First-principles data

r2SCAN meta-GGA gives Zr3O (P6222) (no spin) a formation energy of -1.50 eV/atom. r2SCAN meta-GGA predicts that SiC (P63) has a formation energy of -0.26 eV/atom. In experiments on SiC (phase not stated), the formation enthalpy is -65.3 kJ/mol (298 K).